First-principles data

the gas-phase abstraction RhCl3 + GeH3 → RhCl2 + GeH3Cl by r2SCAN-D4//ωB97X-D3(BJ) (remark: the same calculation in ωB97M-V missed its lab check on activation energies; a ground state's spin is unsure) → transition-state enthalpy at 298 K relative to the separated reactants, doublet path, step 1 of 2 -208.6 kJ/mol
amorphous In-Zn-O with In:Zn = 1:5, Zn atom (neighbours O at 1.94, 1.96 and 1.97 Å; H at 1.63 Å; nearest metal Zn at 2.73 Å; 1.63 Å from the defect) at interstitial H (charge -1; as H on metal; nearest metals Zn at 1.6 Å, Zn at 1.6 Å, Zn at 2.6 Å, Zn at 2.7 Å and Zn at 2.9 Å) by LAK ΔSCF on r2SCAN geometries (remark: not checked against measurements; a learned potential made the glass; the structure isn't a minimum in HSE06; usually not the lowest form at this charge; includes a lasting rearrangement of the glass; without the cell's charged background, about 0.2 eV higher per unit of positive charge) → Zn 2p core-level binding energy shift relative to the Zn average in the defect-free film -0.06 eV
Si vacancy near the interface of HfO2/SiO2 on (001)-oriented Si, at a depth of 4.4 Å in the Si from interface 1, between its upper (001) surface and SiO2, site bound to 4 Si by r²SCAN (remark: one site in one model; a metastable level in HSE06; the defect moves or rebonds away from this site; a nearby site is lower; a lower state of another sort isn't counted; not converged with the cell's size; the same calculation in HSE06 missed its lab check) → thermodynamic charge-state transition energy (+2/+1) from the top of the silicon valence band 0.10 eV
indium phosphide [F-43m, cubic], ordered N-for-P substitution (1 per 8 P sites), neutral In8P7N supercell, space group F-43m, uniaxial tension along [111], all other stress components relaxed by HSE06 on r2SCAN geometries (remark: not checked against measurements; the functionals may not fail in the same way; earlier instabilities weren't tested) → estimated ideal tensile strength σ_ideal at the r2SCAN peak-stress strain 10.1 GPa
monolayer WSe2, etch step ClF3(g) → ClF2 (near the surface, with no covalent bond to it) + F (on 1 Se), where the ClF2 is held as an anion (ClF3 breaking its Cl-F bond), 1.51 nm² surface cell by transition-state theory on HSE06-D3(BJ)//r2SCAN+rVV10 (remark: not checked against measurements; its electronic state is in doubt) → decadic logarithm of the barrier-crossing frequency per vacant site in s⁻¹ from the gas at 1 Torr and 25 °C -0.1, decadic logarithm of the barrier-crossing frequency per vacant site in s⁻¹ from the gas at 1 Torr and 250 °C 0.9, decadic logarithm of the barrier-crossing frequency per vacant site in s⁻¹ from the gas at 1 Torr and 600 °C 1.7, log₁₀ of the surface reaction rate constant k (s⁻¹) from the adsorbed state at 25 °C 5.2, log₁₀ of the surface reaction rate constant k (s⁻¹) from the adsorbed state at 250 °C 8.4, log₁₀ of the surface reaction rate constant k (s⁻¹) from the adsorbed state at 600 °C 10.1
single Co adatom at an A step (with a square microfacet) of Re(0001) by r2SCAN+rVV10 (remark: this method missed its lab check on barriers; functionals disagree on its spin) → hop barrier on the terrace at the top of the step 0.260 eV, diffusion barrier for hopping along the lower step edge 0.785 eV, step-descent barrier by hopping, from the upper step edge 0.484 eV, Ehrlich–Schwoebel barrier for hopping (step-descent saddle energy minus terrace saddle energy) 0.410 eV, step-descent barrier by exchange, from the upper step edge 0.553 eV, saddle-point energy for step descent by exchange relative to the terrace-diffusion saddle point 0.479 eV
amorphous In-Ga-O with In:Ga = 1:1, O atom (neighbours In at 2.07 Å (which has 6 O), In at 2.16 Å (6 O), In at 2.19 Å (5 O), In at 2.21 Å (5 O)), non-defective cell, melt-quench realization 7 by r²SCAN (remark: not checked against measurements; a learned potential made the glass) → initial-state O 1s core-level shift (CLS) from the mean O binding energy in the defect-free film 0.33 eV
aminated monoclinic HfO2(001) with 3.8 × 10¹⁴ cm⁻² bridging NH2 and 3.8 × 10¹⁴ cm⁻² bridging OH, O atom (bonded to O, and to N of the surface) of intact adsorbed O3, at a coverage of 0.95/nm² by PBEsol ΔSCF on r2SCAN+rVV10 geometries (remark: not checked against measurements; the surface is metastable, as it has a lower form; at best metastable, as a reacted form is lower; a bond of the surface opens; less sure, as electrons probably drifted into a level that the hole pulls down) → BE(O 1s) − BE(O 1s, O bonded to O in O3 gas) -3.26 eV
threefold-coordinated Si atom with one dangling bond and three N neighbours, near the interface between Si3N4 and GaN(1-100), 4.5 Å into the amorphous Si3N4 from interface 1, total charge 0, reaction: Si• + H2 → Si-H + H by RPBE (remark: one path at one site in one model; the released atom ends up bonded, not free; not checked against measurements) → EIS relative to neutral DB + H2(g) 0.96 eV, energy of the transition state with respect to the neutral dangling bond plus free H2 1.46 eV
cubic BN (F-43m) with Ge on 6.25% of the B sites (5.3×10²¹ cm⁻³), periodic array of neutral dopants, at the undoped r2SCAN lattice, no spin-orbit coupling by LAK on r2SCAN geometries (remark: the same calculation in HSE06 missed its lab check; the Fermi level is uncertain) → Fermi energy measured from the top of the valence band 6.298 eV
(01-12) InF3 surface, reaction In* + 3 F* + 2 Hacnac(g) → In vacancy + InF(acnac)2(g) + 2 HF(g) (acnac = 4-iminopent-2-en-2-olate) at a top In atom (originally bonded to 6 F), 1.17 nm² surface cell by rev-vdW-DF2//r2SCAN+rVV10 (remark: r2SCAN+rVV10 missed its lab check on which materials etch) → ΔE_overall per atom removed 3.26 eV
Ga7AlAs8 [F-43m], B on Ga's site, an ordered alloy, on the 4a site with 4 As neighbours at a mean 2.46 Å by HSE06 → only stable charge state 0.00 e